First-principles data

Within PBE0-D3(BJ)/SMD//B3LYP-D4, the solution-phase reaction Si(NH₂)(OSiH₃)₃ + H₃PO₄ → Si(NH₂)(OSiH₃)₂(OP(O)(OH)₂) + SiH₃(OH) (solvent: water) (in pure water, 1 M undissociated molecules, continuum solvation only) (remark: checked against only a few measurements) is found to have a free energy of reaction ΔGr (T = 25 °C) of -4.2 kJ mol⁻¹.
Al solute in MoN [Pnma, #62] (chemical potentials bounded by the elemental phases or spontaneous vacancy formation, competing compounds not considered) was studied in optB86b-vdW on r2SCAN geometries (remark: not checked against measurements; the perfect host can distort, which makes this less sure; this route is in doubt), where its Q_int (equilibrium, Mo-rich, from the most stable site) equals 8.94 eV and its Q_int (equilibrium, N-rich, from the most stable site) equals 10.01 eV.
Within harmonic transition-state theory on rev-vdW-DF2, the splitting of RuH₂(PF₃)* into RuH₂* and PF₃* on the RuAl(100) surface with aluminum as the outermost layer (remark: this method missed its lab check on barriers) is found to have a log10 of the forward rate constant in s⁻¹ at 200 °C of -4.3, a log10 of the forward rate constant in s⁻¹ at 300 °C of -1.1 and a log10 of the forward rate constant in s⁻¹ at 400 °C of 1.1.
Within r2SCAN+rVV10, a surface Ir atom (bonded to 9 Ir, and to C of the adsorbate; 0.2 Å above the adsorbate-free surface's top heavy atom) beside reacted HCHO (split into CHO (on Ir) and H (on Ir)) on clean Ir(111) surface (surface coverage 0.98 nm⁻²) (remark: other products may be lower) is found to have a minimum Ir–Ir bond length of 2.72 angstrom, a maximum Ir–Ir bond length of 2.81 angstrom and a d(Ir–C_ads) of 1.95 angstrom.